Calculated properties

monoclinic In$_{3}$Al$_{3}$AsP$_{2}$Bi$_{3}$ [Cm, monoclinic]
functional: PBEsol
remark: doubtful: it includes the strain energy of another functional's geometry
energy of mixing from InAlAsBi and InAlPBi in the R3m structure: -0.550 meV/atom